HSE06 run on interstitial hydrogen near the interface between GeO2 and Ge(110), host a-GeO2, depth from interface 2: 1.8 Å, bonded neighbors: 1 O at q = +1, 1 O at q = -1 (remark: one site in one model; one charge is only metastable; the H stays a proton, with its electrons on the stack's own atoms; its depth differs with its charge; this method missed its lab check) finished: +1/-1 trap level above the valence band edge of amorphous GeO2 = 4.15 eV, (+1/-1) charge transition level below the CBM of amorphous GeO2 = 1.04 eV